V2Pt9Ag [P4/mmm, no. 123] by DFT-r2SCAN -> 3d-projected electron count per V site in the occupied bands 3.7, centroid of the occupied V 3d PDOS (EF = 0) -2.36 eV, 5d-projected electron count per Pt site in the occupied bands 8.9, centroid of the occupied Pt 5d PDOS (EF = 0) -3.64 eV, 4d-projected electron count per Ag site in the occupied bands 9.8, centroid of the occupied Ag 4d PDOS (EF = 0) -4.42 eV
CoRh5Ga4 [P4/mmm] by DFT-r2SCAN -> 3d-projected electron count per Co site in the occupied bands 7.5, centroid of the occupied Co 3d PDOS (EF = 0) -2.90 eV, 4d-projected electron count per Rh site in the occupied bands 8.4, centroid of the occupied Rh 4d PDOS (EF = 0) -3.04 eV, 4s-projected electron count per Ga site in the occupied bands 1.0, centroid of the occupied Ga 4s PDOS (EF = 0) -8.12 eV
KB5O7(OH)2 [P2_1/c, no. 14] by DFT-r2SCAN -> 2p-projected electron count per O site in the occupied bands 4.9, occupied O 2p band centre relative to the VBM -2.88 eV
U2Tc3Si5 [P4/mnc] by DFT-r2SCAN -> 6d-projected electron count per U site in the occupied bands 3.0, centroid of the occupied U 6d PDOS (EF = 0) -3.25 eV, 5f-projected electron count per U site in the occupied bands 2.9, centroid of the occupied U 5f PDOS (EF = 0) -0.73 eV, 4d-projected electron count per Tc site in the occupied bands 6.3, centroid of the occupied Tc 4d PDOS (EF = 0) -2.61 eV
Rb2Ni3NpS6 [Fmmm] by DFT-r2SCAN -> 4p-projected electron count per Rb site in the occupied bands 6.0, occupied Rb 4p band centre relative to the VBM -11.10 eV, 3d-projected electron count per Ni site in the occupied bands 8.7, occupied Ni 3d band centre relative to the VBM -1.67 eV, 6d-projected electron count per Np site in the occupied bands 2.4, 5f-projected electron count per Np site in the occupied bands 3.9
Na3Y2MnS6 [C2/m] by DFT-r2SCAN -> 4d-projected electron count per Y site in the occupied bands 1.8, 3d-projected electron count per Mn site in the occupied bands 5.2, occupied Mn 3d band centre relative to the VBM -3.36 eV, 3p-projected electron count per S site in the occupied bands 4.9, occupied S 3p band centre relative to the VBM -2.42 eV
ErCo(CN)6·4H2O [Cmcm, no. 63] by r²SCAN+rVV10 -> 5d-projected electron count per Er site in the occupied bands 1.3, occupied Er 5d band centre relative to the VBM -3.37 eV, 3d-projected electron count per Co site in the occupied bands 7.6, occupied Co 3d band centre relative to the VBM -1.73 eV, 2p-projected electron count per C site in the occupied bands 2.5, occupied C 2p band centre relative to the VBM -2.85 eV
RhPt12Ga3 [P4/mmm] by DFT-r2SCAN -> 4d-projected electron count per Rh site in the occupied bands 8.1, centroid of the occupied Rh 4d PDOS (EF = 0) -2.87 eV, 5d-projected electron count per Pt site in the occupied bands 8.9, centroid of the occupied Pt 5d PDOS (EF = 0) -3.55 eV, 4s-projected electron count per Ga site in the occupied bands 1.2, centroid of the occupied Ga 4s PDOS (EF = 0) -7.20 eV
Ba2Rh2In [C2/c] by DFT-r2SCAN -> 5p-projected electron count per Ba site in the occupied bands 5.9, centroid of the occupied Ba 5p PDOS (EF = 0) -13.62 eV, 4d-projected electron count per Rh site in the occupied bands 8.7, centroid of the occupied Rh 4d PDOS (EF = 0) -1.77 eV, 5s-projected electron count per In site in the occupied bands 1.5, centroid of the occupied In 5s PDOS (EF = 0) -5.64 eV
YScAgIn [F-43m, no. 216] by DFT-r2SCAN -> 4d-projected electron count per Y site in the occupied bands 2.2, centroid of the occupied Y 4d PDOS (EF = 0) -2.12 eV, 3d-projected electron count per Sc site in the occupied bands 1.7, centroid of the occupied Sc 3d PDOS (EF = 0) -1.60 eV, 4d-projected electron count per Ag site in the occupied bands 9.8, centroid of the occupied Ag 4d PDOS (EF = 0) -5.14 eV
Ti12Sb3Te [Pmmm, no. 47] by DFT-r2SCAN -> 3d-projected electron count per Ti site in the occupied bands 3.1, centroid of the occupied Ti 3d PDOS (EF = 0) -1.32 eV, 5s-projected electron count per Sb site in the occupied bands 1.5, centroid of the occupied Sb 5s PDOS (EF = 0) -10.68 eV, 5p-projected electron count per Sb site in the occupied bands 3.8, centroid of the occupied Sb 5p PDOS (EF = 0) -4.12 eV
NbVNiIr [Pmmm] by DFT-r2SCAN -> 5d-projected electron count per Ir site in the occupied bands 7.9, centroid of the occupied Ir 5d PDOS (EF = 0) -3.56 eV
Cs3NaPb2F9 [P-3m1, no. 164] by DFT-r2SCAN -> 2p-projected electron count per F site in the occupied bands 5.7, centroid of the occupied F 2p PDOS (EF = 0) -3.44 eV
LaSe2F [P-1] by DFT-r2SCAN -> 2p-projected electron count per F site in the occupied bands 5.4, occupied F 2p band centre relative to the VBM -5.70 eV
Ca3Y2UN6 [C2/m, no. 12] by DFT-r2SCAN -> 2p-projected electron count per N site in the occupied bands 4.3, occupied N 2p band centre relative to the VBM -1.28 eV
Ga2GeTe4 [I-4] by r²SCAN+rVV10 -> 4s-projected electron count per Ga site in the occupied bands 1.2, occupied Ga 4s band centre relative to the VBM -7.73 eV, 4p-projected electron count per Ga site in the occupied bands 1.9, 4s-projected electron count per Ge site in the occupied bands 1.9, occupied Ge 4s band centre relative to the VBM -7.52 eV, 4p-projected electron count per Ge site in the occupied bands 2.0
LaZn2Ge2 [P4/nmm, no. 129] by DFT-r2SCAN -> 4s-projected electron count per Ge site in the occupied bands 1.6, centroid of the occupied Ge 4s PDOS (EF = 0) -9.08 eV, 4p-projected electron count per Ge site in the occupied bands 3.4, centroid of the occupied Ge 4p PDOS (EF = 0) -3.42 eV
EuGaAl3 [I4mm, no. 107] by DFT-r2SCAN -> 5d-projected electron count per Eu site in the occupied bands 1.8, centroid of the occupied Eu 5d PDOS (EF = 0) -3.14 eV, 4f-projected electron count per Eu site in the occupied bands 6.8, centroid of the occupied Eu 4f PDOS (EF = 0) -0.61 eV, 4s-projected electron count per Ga site in the occupied bands 1.0, centroid of the occupied Ga 4s PDOS (EF = 0) -7.41 eV
ZrNbNiSi2 [C2/m, no. 12] by DFT-r2SCAN -> 4d-projected electron count per Zr site in the occupied bands 3.2, centroid of the occupied Zr 4d PDOS (EF = 0) -2.17 eV, 4d-projected electron count per Nb site in the occupied bands 4.4, centroid of the occupied Nb 4d PDOS (EF = 0) -2.56 eV, 3d-projected electron count per Ni site in the occupied bands 8.9, centroid of the occupied Ni 3d PDOS (EF = 0) -2.55 eV
BaSr2Zn [P4mm, no. 99] by DFT-r2SCAN -> 5p-projected electron count per Ba site in the occupied bands 6.0, centroid of the occupied Ba 5p PDOS (EF = 0) -14.34 eV, 3d-projected electron count per Zn site in the occupied bands 10, centroid of the occupied Zn 3d PDOS (EF = 0) -7.13 eV
Ba4Pt3O9 [P1, no. 1] by DFT-r2SCAN -> 5p-projected electron count per Ba site in the occupied bands 5.9, occupied Ba 5p band centre relative to the VBM -11.92 eV, 5d-projected electron count per Pt site in the occupied bands 7.9, occupied Pt 5d band centre relative to the VBM -3.43 eV, 2p-projected electron count per O site in the occupied bands 5.0, occupied O 2p band centre relative to the VBM -3.42 eV
AgAuS2 [P2_1/c, no. 14] by DFT-r2SCAN -> 4d-projected electron count per Ag site in the occupied bands 9.8, occupied Ag 4d band centre relative to the VBM -3.50 eV, 5d-projected electron count per Au site in the occupied bands 9.1, occupied Au 5d band centre relative to the VBM -4.93 eV, 3p-projected electron count per S site in the occupied bands 4.6, occupied S 3p band centre relative to the VBM -3.55 eV
LaEuCoH6 [F-43m, no. 216] by DFT-r2SCAN -> 5d-projected electron count per La site in the occupied bands 2.0, centroid of the occupied La 5d PDOS (EF = 0) -4.28 eV, 4f-projected electron count per La site in the occupied bands 0.2, centroid of the occupied La 4f PDOS (EF = 0) -3.44 eV, 5d-projected electron count per Eu site in the occupied bands 1.6, centroid of the occupied Eu 5d PDOS (EF = 0) -4.51 eV
NaVMoO6 [Cm] by DFT-r2SCAN -> 3d-projected electron count per V site in the occupied bands 2.9, occupied V 3d band centre relative to the VBM -2.72 eV, 4d-projected electron count per Mo site in the occupied bands 3.3, occupied Mo 4d band centre relative to the VBM -4.12 eV, 2p-projected electron count per O site in the occupied bands 4.7, occupied O 2p band centre relative to the VBM -2.14 eV